Computed values

Task: estimate the HSEsol result for Ru substituting for Re in KReBr6 (R-3) (1 in 4) (remark: doubtful).
Answer: total magnetic moment per cell 4.996 μB and largest atomic spin magnetic moment 1.768 μB

Task: estimate the r2SCAN+rVV10 result for a Bi atom occupying a Mo lattice site (Bi_Mo) (site 2 of 2) in hexagonal Mo3VS6Se2 (P-6m2) (1 in 9) (remark: doubtful: the moment doesn't fit the electron count, so bands are partly filled on this k-mesh).
Answer: total magnetic moment per cell 3.098 μB and largest atomic spin magnetic moment 1.073 μB